We ran DFT-r2SCAN on monoclinic MoY2O6 and found that its energy above the convex hull is 0.0 meV atom⁻¹, its cohesive energy is 6.64 eV/atom and its crystal density is 5.35 g cm⁻³.